Simulation summary

Task: estimate the DFT (r2SCAN) result for Al-site Mg at the 30° Sb-core Shockley partial in aluminum antimonide (F-43m) (Burgers vector 1/6⟨112⟩, line along ⟨110⟩, glide plane (111), core structure: glide set, with its core atoms paired along the line, one defect per 17.5 Å of line).
Answer: Mg nearest-neighbour distance at the dislocation core (q = -1) 2.78 Å, Löwdin Q(Mg), core site, charge state -1 1.36 e, core-centre distance of the minimum-energy site, charge -1 2.1 Å and excess Voronoi cell volume in the defect-free core at its preferred segregation site (charge state -1) 7.0 %